Calculated properties

La5Ir3Al2 in I213 by r²SCAN -> plasma frequency ωp 1.79 eV, rms electron group velocity at EF 1.70 ×10⁵ m/s, resistivity–mean free path product (ρλ) 28.5 ×10⁻¹⁶ Ω m², transport spin polarization -1 %